| Crystal | Case | Method | r_Ga–F (breaking bond) [angstrom] | MBO of the breaking Ga–F bond | r_H–P (breaking bond) [angstrom] | MBO of the breaking H–P bond | Length of the forming Ga–P bond [angstrom] | Mayer's bond order for the nascent gallium-phosphorus bond |
|---|---|---|---|---|---|---|---|---|
| transition state for the gas-phase protolysis reaction GaF₃ + PH₃ → Ga(PH₂)F₂ + HF | on the singlet potential energy surface | ωB97X-D3(BJ) | 1.97 | 0.51 | 1.66 | 0.56 | 2.33 | 0.83 |